{"formula": "Cs₂K₄Zn₂O₅", "sg": "P4₂/mnm", "case": "(201) slab", "xc": "r2SCAN", "surface energy [J/m²]": 0.41}
{"formula": "Mn2Mo3O8", "sg": "P63mc", "xc": "r2SCAN, with HSE06's ε∞", "maximum phonon frequency ω_max at Γ (with NAC) [cm-1]": 813}
{"formula": "Na₃OsO₄(OH)₂", "sg": "P2₁/m", "xc": "r2SCAN", "density [g cm⁻³]": 4.32, "E_hull (compound itself excluded from the hull) [meV atom⁻¹]": -33, "cohesive energy (E_coh) [eV per atom]": 4.22}
{"formula": "BaTa2O6", "sg": "Pmma", "case": "(010) surface", "xc": "r2SCAN", "surface energy [J/m²]": 1.18}
{"formula": "Ca₂Rh₃Al₅", "sg": "Ibam", "case": "(010) slab", "xc": "r2SCAN", "surface energy [J/m²]": 1.17}
{"formula": "Sr₂CuFeO₆", "sg": "P4/mmm", "xc": "HSE06", "calculated band gap [eV]": 0.00}
{"formula": "CsK₄Bi₄", "sg": "C2/m", "xc": "r2SCAN+rVV10", "enthalpy of formation [eV per atom]": -0.48}
{"formula": "ZrAgZn", "sg": "P6₃/mmc", "case": "(101̄2) slab", "xc": "r2SCAN", "vacuum work function [eV]": 4.02}